{"compound": "wurtzite beryllium oxide", "space_group": "No. 186", "system": "beryllium-site indium (In_Be), -1 charge state, 1 × 10²⁰ defects per cm³, at 300 K within the relaxation time approximation, excluding scattering by free carriers", "method": "PBEsol (partly with r2SCAN force constants) + T-matrix and Boltzmann transport", "remark": "the same calculation in r2SCAN missed its lab check on dopants that give free carriers; the defect's scattering is probably a little low; from a small supercell, whose images affect the defect strongly", "phonon frequency f_50 at 50% of the accumulated κph [THz]": 9.2, "phonon mean-free-path threshold below which 50% of heat conduction occurs [nm]": 29}
{"compound": "magnesium oxide", "system": "magnesium-site calcium (Ca_Mg), 1e20 neutral defects per cm³ at 300 K, in the relaxation time approximation", "method": "PBEsol (partly with r2SCAN force constants) + T-matrix and Boltzmann transport", "remark": "the same calculation in r2SCAN missed its lab check", "phonon frequency f_50 at 50% of the accumulated κph [THz]": 6.1, "phonon mean-free-path threshold below which 50% of heat conduction occurs [nm]": 36}
{"compound": "zinc oxide", "system": "zinc-site carbon (C_Zn), charge state +2, off-center C, free-carrier scattering neglected, defect concentration 1×10²⁰ cm⁻³, 300 K, RTA", "method": "HSE06 (partly with r2SCAN force constants) + T-matrix and Boltzmann transport", "remark": "the same calculation in r2SCAN missed its lab check on dopants that give free carriers; the defect's scattering is probably a little low; rough, as an atom is too loosely held to be harmonic", "phonon frequency f_50 at 50% of the accumulated κph [THz]": 2.6, "phonon mean-free-path threshold below which 50% of heat conduction occurs [nm]": 16}
{"compound": "4H-silicon carbide", "system": "interstitial boron (B_i), polytype 4H, defect charge +3, defect conc. 1E20/cm3, temp. 300 K, RTA, excl. free-carrier scattering", "method": "HSE06 (partly with r2SCAN force constants) + T-matrix and Boltzmann transport", "remark": "the same calculation in r2SCAN missed its lab check on dopants that give free carriers; the defect's scattering is probably a little low; from a small supercell, whose images affect the defect strongly", "phonon frequency f_50 at 50% of the accumulated κph [THz]": 4.1, "phonon mean-free-path threshold below which 50% of heat conduction occurs [nm]": 1200}
{"compound": "cubic boron arsenide", "space_group": "No. 216", "system": "arsenic-site fluorine (F_As), charge state 0, optimized geometry with off-center F, 1E20 defects/cc, 300 K, BTE-RTA", "method": "r2SCAN + T-matrix and Boltzmann transport", "remark": "this method missed its lab check", "phonon frequency f_50 at 50% of the accumulated κph [THz]": 1.8, "phonon mean-free-path threshold below which 50% of heat conduction occurs [nm]": 590}
{"compound": "diamond cubic Si", "space_group": "Fd-3m", "system": "Zn on Si's site, charge -2, no free-carrier scattering, 1e20 defects/cm³, 300 K, relaxation-time approximation", "method": "HSE06 (partly with r2SCAN force constants) + T-matrix and Boltzmann transport", "remark": "the same calculation in r2SCAN missed its lab check on dopants that give free carriers", "phonon frequency f_50 at 50% of the accumulated κph [THz]": 1.5, "phonon mean-free-path threshold below which 50% of heat conduction occurs [nm]": 1900}
{"compound": "aluminum arsenide", "system": "aluminum-site antimony (Sb_Al), +2 charge state, 1 × 10²⁰ defects per cm³, at 300 K within the relaxation time approximation, excluding scattering by free carriers", "method": "HSE06 (partly with r2SCAN force constants) + T-matrix and Boltzmann transport", "remark": "the same calculation in r2SCAN missed its lab check on dopants that give free carriers; the defect's scattering is probably a little low; from a small supercell, whose images affect the defect strongly", "phonon frequency f_50 at 50% of the accumulated κph [THz]": 1.7, "phonon mean-free-path threshold below which 50% of heat conduction occurs [nm]": 180}
{"compound": "zinc-blende BP", "space_group": "F-43m", "system": "interstitial Na, charge +1, no free-carrier scattering, 1e20 defects/cm³, 300 K, relaxation-time approximation", "method": "r2SCAN + T-matrix and Boltzmann transport", "remark": "this method missed its lab check on dopants that give free carriers", "phonon frequency f_50 at 50% of the accumulated κph [THz]": 3.9, "phonon mean-free-path threshold below which 50% of heat conduction occurs [nm]": 840}
{"compound": "zinc-blende InAs", "space_group": "F-43m", "system": "Y on In's site, neutral, 1e20 defects/cm³, 300 K, relaxation-time approximation", "method": "r2SCAN + T-matrix and Boltzmann transport", "remark": "this method missed its lab check; the host's gap nearly or wholly closes in this functional", "phonon frequency f_50 at 50% of the accumulated κph [THz]": 0.96, "phonon mean-free-path threshold below which 50% of heat conduction occurs [nm]": 250}
{"compound": "diamond (carbon)", "system": "substitutional bromine dopant (Br_C), +1 charge state, 1 × 10²⁰ defects per cm³, at 300 K within the relaxation time approximation, excluding scattering by free carriers", "method": "r2SCAN + T-matrix and Boltzmann transport", "remark": "this method missed its lab check on dopants that give free carriers", "phonon frequency f_50 at 50% of the accumulated κph [THz]": 5.4, "phonon mean-free-path threshold below which 50% of heat conduction occurs [nm]": 380}
{"compound": "gallium arsenide", "system": "gallium-site zinc (Zn_Ga), -1 charge state, 1 × 10²⁰ defects per cm³, at 300 K within the relaxation time approximation, excluding scattering by free carriers", "method": "r2SCAN + T-matrix and Boltzmann transport", "remark": "this method missed its lab check on dopants that give free carriers; the defect's scattering is probably a little low; the change in the bonds probably reaches beyond the atoms calculated", "phonon frequency f_50 at 50% of the accumulated κph [THz]": 1.7, "phonon mean-free-path threshold below which 50% of heat conduction occurs [nm]": 200}
{"compound": "m-hafnium oxide", "system": "hafnium-site carbon (C_Hf), within the RTA at T = 300 K, neutral vacancy-interstitial-type complex with carbon off-center, concentration 1x10^20 cm^-3", "method": "r2SCAN + T-matrix and Boltzmann transport", "remark": "this method missed its lab check; the host's anharmonic force constants fit less well than usual", "phonon frequency f_50 at 50% of the accumulated κph [THz]": 2.1, "phonon mean-free-path threshold below which 50% of heat conduction occurs [nm]": 32}
{"compound": "diamond-cubic Ge", "space_group": "Fd-3m", "system": "Y on Ge's site, charge +1, Y relaxed off the site, no free-carrier scattering, 1e20 defects/cm³, 300 K, relaxation-time approximation", "method": "HSE06 (partly with r2SCAN force constants) + T-matrix and Boltzmann transport", "remark": "the same calculation in r2SCAN missed its lab check on dopants that give free carriers; from a small supercell, whose images affect the defect strongly; rough, as an atom is too loosely held to be harmonic", "phonon frequency f_50 at 50% of the accumulated κph [THz]": 0.96, "phonon mean-free-path threshold below which 50% of heat conduction occurs [nm]": 430}
{"compound": "monoclinic ZrO2", "space_group": "P21/c", "system": "B on Zr's site, charge -1, B relaxed off the site, like an interstitial beside a vacancy, no free-carrier scattering, 1e20 defects/cm³, 300 K, relaxation-time approximation", "method": "HSE06 (partly with r2SCAN force constants) + T-matrix and Boltzmann transport", "remark": "the same calculation in r2SCAN missed its lab check on dopants that give free carriers; the defect's scattering is probably a little low; the host's anharmonic force constants fit less well than usual", "phonon frequency f_50 at 50% of the accumulated κph [THz]": 2.6, "phonon mean-free-path threshold below which 50% of heat conduction occurs [nm]": 26}
{"compound": "indium phosphide", "system": "indium-site yttrium (Y_In), 1e20 neutral defects per cm³ at 300 K, in the relaxation time approximation", "method": "PBEsol (partly with r2SCAN force constants) + T-matrix and Boltzmann transport", "remark": "the same calculation in r2SCAN missed its lab check", "phonon frequency f_50 at 50% of the accumulated κph [THz]": 1.2, "phonon mean-free-path threshold below which 50% of heat conduction occurs [nm]": 190}
{"compound": "zincblende Ge0.5Si0.5", "space_group": "No. 216", "system": "germanium-site selenium (Se_Ge), RTA solution at T = 300 K, modeled as ordered, spin-1/2 defects of charge +1 at 1 × 10²⁶ m⁻³, scattering by free carriers omitted", "method": "r2SCAN + T-matrix and Boltzmann transport", "remark": "this method missed its lab check on dopants that give free carriers; leaves out scattering by the defect's spin or reorientation; the real, disordered material conducts heat much less well", "phonon frequency f_50 at 50% of the accumulated κph [THz]": 1.4, "phonon mean-free-path threshold below which 50% of heat conduction occurs [nm]": 360}